First-principles data

We ran r2SCAN+rVV10 on the etch step (*O)3SiF + HF(g) + NH3(g) → (*O)2SiF2 + *OH + NH3(g) (HF breaking the Si-O back bond, with NH3 as the proton's relay; once the site has reacted with 1 HF) on α-quartz SiO₂(0001) with a bare, siloxane-reconstructed surface (lateral cell size: 1.44 nm²) and found that its change in outward dipole moment per cell after the reaction step and removal of any gaseous product, relative to the surface before the step is -0.04 e Å.